GGA-PBEsol gives a neutral cobalt-site vacancy (V_Co) in FeCoPtNi (space group I-4m2) (32-atom supercell, referenced to the pure elements) a ΔEf of 1.6 eV.
mBEEF predicts that a (100) slab of B5N4P (space group I-4) (12.1 Å slab) (remark: doubtful: it includes the strain energy of another functional's geometry) has a specific surface energy of 3.6 J/m^2.
HSE06 hybrid DFT gives MgCoF4 (space group Cmmm) (in-plane biaxial strain of +1%, (001)-oriented, i.e. {001} in the tetragonal setting) a calculated E_LUMO − E_HOMO of 4.932 eV and a maximum site-projected spin moment of 2.658 μB.
Experiment gives undoped MgTiO3 (R-3) a band gap of 3.7 eV (298 K). DFT-LDA gives a cadmium substitutional on titanium (Cd_Ti) in ilmenite-type MgTiO3 (7.14% Cd doping) a calculated widest gap in the density of states around EF of 2.828 eV and a calculated E_LUMO − E_HOMO of 0.528 eV.
HSE06 hybrid DFT gives Cr2NbMoN4 (space group P3m1) (remark: doubtful: it includes the strain energy of another functional's geometry) a formation energy of -0.3 eV per atom.
HSE06 hybrid DFT gives a lutetium substitutional on titanium (Lu_Ti) in MoSi2-type Ti2Pd (1 out of 18) an energy of substitution of 0.7 eV.
r2SCAN meta-GGA gives a neutral magnesium-on-strontium antisite (Mg_Sr) in SrMgPd5P2 (space group P4/mmm) (36-atom supercell, referenced to the pure elements) a ΔEf of 1.6 eV.
GGA-PBEsol predicts that an arsenic substitutional on tin (As_Sn) in Sr2SnO4 (space group P42/ncm) (1 out of 4) (remark: doubtful) has a total spin magnetic moment of the cell of 0.109 μB and a maximum site-projected spin moment of 0.021 μB.
vdW-DF-cx predicts that the (100) surface of Pd6CuZn2 (space group Fmmm) (6.0 Å film) has a D(E) averaged from about 0.2 eV below to about 0.2 eV above EF of 0.663 states/eV per atom.
BLYP gives BaCdCu4O6 (space group C2/m) (remark: doubtful: the cell and its end members may not have kept one structure) an energy relative to the composition-weighted average of BaCu2O3 and CdCu2O3 in their Cmmm forms of 32.94 meV atom⁻¹.
r²SCAN+D3(BJ)-ATM predicts that a (010) slab of monoclinic double perovskite Sr2InNbO6 (8.6 Å slab) (remark: doubtful: it includes the strain energy of another functional's geometry) has a specific surface energy of 1.4 J/m^2.
MS0 gives a nanosheet of InSbO3 (space group R-3) (1-layer slab) (remark: doubtful: it includes the strain energy of another functional's geometry) a formation energy of -1.5 eV per atom.
WC gives BaSrCaRuO6 (space group F-43m) (remark: not the ground state) a total magnetic moment per atom of 0.2 μB/atom.
r2SCAN meta-GGA gives a neutral interstitial hydrogen atom (H_i) in La2Y3LuO9 (space group P3m1) (calculated in a cell of 45 atoms) a greatest distance moved by any host atom of 0.524 Å.
r2SCAN meta-GGA gives a (10-11) slab of Rh3Sn4 (space group R-3m) (10.5 Å slab) a calculated band-gap energy of 0.0 eV.
PBEsol+D3(BJ) predicts that the (100) surface of BaZnO2 (space group Pnma) (6.0 Å film) has an EA of 0.6 eV.
WC predicts that Ca2CoWO6 (space group Fm-3m) has a total magnetic moment per atom of 0.3 μB/atom.
HSE06+D3(BJ) predicts that a lead substitutional on bismuth (Pb_Bi) (next to 3 S and 3 Te) in Bi3Sb3S4Te5 (space group P1) (1 out of 6) has a calculated widest gap in the density of states around EF of 0.738 eV and a calculated E_LUMO − E_HOMO of 0.000 eV.
MS-B86bl predicts that a neutral sulfur-site vacancy (V_S) (next to 1 Nb and 2 Sn) in SnHfNb2S8 (space group P2/m) (calculated in a cell of 24 atoms) has a D(E) averaged from about 0.4 eV below to about 0.4 eV above EF of 0.372 states/eV per atom.
HISS predicts that the (001) surface of RuSeTe (space group P213) (6.2 Å film) has an EA of 3.7 eV.
r2SCAN meta-GGA gives a neutral In vacancy (site 3 of 8) in a sheet of In4Se3S (32-atom cell) (remark: doubtful: the cells may differ in a second way, such as a distortion that only some of them made, so their differences needn't come from the stated change) a total spin magnetic moment of the cell of 0.333 μB and a maximum site-projected spin moment of 0.029 μB.
DFT-LDA gives a phosphorus substitutional on antimony (P_Sb) (site 1 of 7) in In7GaAsSb7 (space group Cm) (1 out of 21) (remark: doubtful: it includes the strain energy of another functional's geometry) an energy of substitution of -0.1 eV.
rMS-RPBEl gives a phosphorus substitutional on oxygen (P_O) (site 2 of 3) in BaSn2O3 (space group Pca21) (1 out of 12) (remark: doubtful: it includes the strain energy of another functional's geometry) an energy of substitution of 3.7 eV.
r²SCAN+rVV10 predicts that a neutral iron-site vacancy (V_Fe) in Ba3LaFe2O9 (space group P-3m1) (30-atom supercell, referenced to the pure elements) has a ΔEf of 8.4 eV.
r2SCAN meta-GGA gives a gallium substitutional on titanium (Ga_Ti) in a sheet of HfTiSSe3 (1 out of 6) a calculated widest gap in the density of states around EF of 0.527 eV and a calculated E_LUMO − E_HOMO of 0.000 eV.
DFT-LDA gives a carbon substitutional on nitrogen (C_N) (next to 3 Ti and 3 V) in ZrTiVN3 (space group P3m1) (1 out of 12) a D(E) averaged from about 0.4 eV below to about 0.4 eV above EF of 0.465 states/eV per atom.
When bulk CuAlSe2 (chalcopyrite, I-42d) is measured, the band gap is 2.7 eV (298 K). GW (G0W0@PBEsol) predicts that a (101) slab of CuAlSe2 (space group P42/m) (4.2 Å slab) has a calculated band-gap energy of 3.8 eV.
HSE06 hybrid DFT predicts that a gold substitutional on ruthenium (Au_Ru) (site 8 of 9) in Ru9Ir7 (space group P3m1) (3.7% Au doping) has a D(E) averaged from about 0.4 eV below to about 0.4 eV above EF of 0.719 states/eV per atom.
r²SCAN+SOC predicts that a (001) slab of PtSbAs (space group P21/c) (9.4 Å slab) has a work function Φ of 4.9 eV.
GGA-PBEsol gives Os substituting for Ir (site 2 of 2) in Mg3IrO6 (space group R-3) (1 in 4) (remark: not the ground state) an energy of substitution of -1.9 eV.
r²SCAN+D3(BJ) predicts that a neutral oxygen-site vacancy (V_O) (site 3 of 3) in Mg2CdSn3O6 (space group Cm) (48-atom supercell, referenced to the pure elements) has a ΔEf of 4.6 eV.
PBEsol+D3(BJ) predicts that a nanosheet of CdI2 (space group P-3m1) (2 monolayers) has an EA of 4.0 eV.